Computed values

According to PBEsol+U+SOC, PrNiO₂ (P4/mmm, #123) has a density of states within about 0.2 eV of the Fermi level of 0.311 states/eV per atom and a largest spin moment on one atom of 1.882 μB.

According to MS-B86bl, Au₃SbO₆ (Cmmm, #65) has a density of states within about 0.2 eV of the Fermi level of 0.342 states/eV per atom.

According to r²SCAN+rVV10, BaZn3Si (P4/nmm) has a density of states within about 0.2 eV of the Fermi level of 0.396 states/eV per atom.

According to PBEsol+SOC, ScPtAuCu (Pmmm, #47) (+2.25% biaxial strain in the (001) plane, other dimensions held) has a density of states within about 0.2 eV of the Fermi level of 0.722 states/eV per atom and a mean Fermi velocity of 3.340 10⁵ m/s.